First-principles data

Q: What does optB88-vdW give for monoclinic NbV3Se8 in C2/m, No. 12?
A: The net magnetic moment μ is 0.3 μB/atom.